Within harmonic transition-state theory on optB88-vdW//rev-vdW-DF2, the reaction Rh(hfac)(CO)2* + H* → Rh(CO)2* + Hhfac* on Rh(100) (Hhfac: hexafluoroacetylacetone (enol), hfac: hexafluoroacetylacetonate) (remark: the same calculation in rev-vdW-DF2 missed its lab check on barriers) is found to have a log10 of the forward rate constant in s⁻¹ (200 °C, per site at unit coverages) of -1.8, a log10 of the forward rate constant in s⁻¹ (300 °C, per site at unit coverages) of 0.9, a log10 of the forward rate constant in s⁻¹ (400 °C, per site at unit coverages) of 2.9 and a log10 of the backward rate constant in s⁻¹ (300 °C, per site at unit coverages) of 2.7.
the reaction IrCp(CO)2* → IrCp(CO)* + CO* on Ir(211) precovered with 7.7 NH per nm² (1.82 nm² cell) was studied in harmonic transition-state theory on optB88-vdW//rev-vdW-DF2 (remark: the same calculation in rev-vdW-DF2 missed its lab check on clean surfaces' barriers; may be too fast, as any rise to the separated fragments isn't counted), where its log10 of the forward rate constant in s⁻¹ (200 °C) equals 8.7, its log10 of the forward rate constant in s⁻¹ (300 °C) equals 9.4, its log10 of the forward rate constant in s⁻¹ (400 °C) equals 10.0 and its log10 of the reaction probability per collision from the gas (300 °C, if the layer doesn't block it) equals 0.0.
the reaction Al(iPr-amd)Cl* → Al(iPr-amd)* + Cl* on Al/Cu-terminated θ-CuAl2(101) (iPr-amd: N,N'-diisopropylacetamidinate) was studied in harmonic transition-state theory on rev-vdW-DF2 (remark: this method missed its lab check on barriers), where its log10 of the forward rate constant in s⁻¹ (200 °C) equals 10.6, its log10 of the forward rate constant in s⁻¹ (300 °C) equals 11.2, its log10 of the forward rate constant in s⁻¹ (400 °C) equals 11.6 and its log10 of the backward rate constant in s⁻¹ (300 °C, per site at unit coverages) equals 12.6.
the decomposition of surface-bound CH3OH to surface-bound CH2OH and H on Mo(110) with 2.9 coadsorbed (CH3)3CN per nm² (1.75 nm² cell) was studied in harmonic transition-state theory on r2SCAN+rVV10//rev-vdW-DF2 (remark: the same calculation in rev-vdW-DF2 missed its lab check on clean surfaces' barriers), where its log10 of the forward rate constant in s⁻¹ (200 °C) equals 4.5, its log10 of the forward rate constant in s⁻¹ (300 °C) equals 5.9, its log10 of the forward rate constant in s⁻¹ (400 °C) equals 6.8, its log10 of the backward rate constant in s⁻¹ (300 °C, per site at unit coverages) equals -2.1 and its log10 of the reaction probability per collision from the gas (300 °C, if the layer doesn't block it) equals -6.0.
Within harmonic transition-state theory on rev-vdW-DF2, the reaction Ru(acac)2(CO)2* → Ru(acac)2(CO)* + CO* on Ru(10-15) precovered with 4.1 CH3 per nm² (1.69 nm² cell, acac: acetylacetonate) (remark: this method missed its lab check on clean surfaces' barriers; may be too fast, as any rise to the separated fragments isn't counted) is found to have a log10 of the forward rate constant in s⁻¹ (200 °C) of 9.5, a log10 of the forward rate constant in s⁻¹ (300 °C) of 10.1 and a log10 of the forward rate constant in s⁻¹ (400 °C) of 10.6.
Within harmonic transition-state theory on RPBE//rev-vdW-DF2, the reaction Ni(CH2CHCH2)(Cp)* → Ni(cyclo[CCHCHCHCH])(CH2CHCH2)* + H* on Al/Ni-terminated NiAl(110) precovered with 5.3 CH3 per nm² (0.94 nm² cell) (remark: may be too fast, as any rise to the separated fragments isn't counted; the reactant is unbound in this method, so this means little) is found to have a log10 of the forward rate constant in s⁻¹ (200 °C) of -2.2, a log10 of the forward rate constant in s⁻¹ (300 °C) of 0.4 and a log10 of the forward rate constant in s⁻¹ (400 °C) of 2.2.
Within harmonic transition-state theory on r2SCAN+rVV10//rev-vdW-DF2, the reaction Ru(acac)2(CO)2* → Ru(acac)2(CO)* + CO* on Al-terminated RuAl(100) precovered with 11.2 H per nm² (1.61 nm² cell, acac: acetylacetonate) (remark: the same calculation in rev-vdW-DF2 missed its lab check on clean surfaces' barriers; may be too fast, as any rise to the separated fragments isn't counted) is found to have a log10 of the forward rate constant in s⁻¹ (200 °C) of 1.0, a log10 of the forward rate constant in s⁻¹ (300 °C) of 3.2 and a log10 of the forward rate constant in s⁻¹ (400 °C) of 4.7.